formula; case; method; remark; result
near-interfacial V_O in an amorphous HfO2/Al2O3 bilayer, both layers amorphous; z = 1.7 Å into a-HfO2 (z = 0 at interface 2), bonding neighbors: 1 Al, 2 Hf; r2SCAN; "one site in one model; the glass itself may hold the carrier; includes a wider rearrangement of the stack; the carrier is trapped on other atoms nearby; not converged with the cell's size; the same calculation in HSE06 missed its lab check"; Fermi level above the amorphous HfO2 VBM at which charge states +1 and 0 have equal formation energy 4.17 eV
missing O atom with H added, near the boundary of amorphous HfO2 on amorphous SiO2; in the amorphous HfO2, 0.3 Å away from interface 1; r2SCAN; "one site in one model; a metastable level in HSE06; the same calculation in HSE06 missed its lab check"; Fermi level above the amorphous HfO2 VBM at which charge states +1 and 0 have equal formation energy 3.88 eV
O dangling bond (backed by one Hf) near the interface of amorphous HfO2 on monolayer MoS2; in the amorphous HfO2, 2.0 Å away from interface 1; HSE06+D3(BJ); "one site in one model; a metastable level; this method missed its lab check"; "Fermi level above the amorphous HfO2 VBM at which charge states 0 and -1 have equal formation energy 1.67 eV; conduction band minimum of amorphous HfO2 minus the (0/-1) charge transition level 3.88 eV"
interstitial H near the a-HfO2/a-InGa3Zn2O8 interface; on the a-HfO2 side, 3.4 Å from interface 2, bonds: 1 O at charge +1, 2 Hf at charge -1; HSE06; "one site in one model; one charge is only metastable; this method missed its lab check"; "Fermi level above the amorphous HfO2 VBM at which charge states +1 and -1 have equal formation energy 3.56 eV; conduction band minimum of amorphous HfO2 minus the (+1/-1) charge transition level 1.99 eV"
interstitial O near the a-HfO2/a-In3GaZn2O8 interface; 1.8 Å into the amorphous In3GaZn2O8 from interface 1, bonded to 1 Hf + 1 In + 1 O at charge +2, bonded to 2 Hf + 1 Zn at charge -2; HSE06; "one site in one model; the glass itself may hold the carrier; its depth differs with its charge; this method missed its lab check"; "Fermi level above the amorphous HfO2 VBM at which charge states 0 and -2 have equal formation energy 1.97 eV; conduction band minimum of amorphous HfO2 minus the (0/-2) charge transition level 3.59 eV"
near-interface Si_Hf in an a-HfO2/a-InGaZnO4 stack; 2.5 Å from interface 2 in a-HfO2, coordinated by 6 O; HSE06; "one site in one model; a metastable level; the glass itself may hold the carrier; includes a wider rearrangement of the stack; this method missed its lab check"; "Fermi level above the amorphous HfO2 VBM at which charge states +1 and 0 have equal formation energy 0.43 eV; conduction band minimum of amorphous HfO2 minus the (+1/0) charge transition level 5.13 eV"
near-interface Zn_Hf in an a-HfO2/a-InGaZn4O7 stack; 1.0 Å from interface 1 in a-HfO2, coordinated by 5 O; HSE06; "one site in one model; a metastable level; this method missed its lab check"; "Fermi level above the amorphous HfO2 VBM at which charge states +1 and 0 have equal formation energy 0.93 eV; conduction band minimum of amorphous HfO2 minus the (+1/0) charge transition level 4.62 eV; Fermi level above the amorphous InGaZn4O7 VBM at which charge states -1 and -2 have equal formation energy 1.45 eV; conduction band minimum of amorphous InGaZn4O7 minus the (-1/-2) charge transition level 1.02 eV; Fermi level above the amorphous HfO2 VBM at which charge states -1 and -2 have equal formation energy 1.18 eV; conduction band minimum of amorphous HfO2 minus the (-1/-2) charge transition level 4.37 eV"